Computed values

CN on Se's site in free-standing monolayer 2H-WSe2
functional: r2SCAN+rVV10
remark: not checked against measurements
formation energy when neutral (from graphite, N2 gas and solid Se): 3.22 eV

Fe on S's site in free-standing monolayer 2H-WS2
functional: r2SCAN+rVV10
remark: not checked against measurements
formation energy when neutral (from bcc Fe and α-S): 4.36 eV

Re substitutional at the Mo site of freestanding single-layer 2H-MoS2
functional: hybrid DFT (HSE06)
remark: depends on the cell's size; a hybrid suits the metal reservoir poorly; not checked against measurements
formation energy when neutral (from hcp Re and bcc Mo): 1.90 eV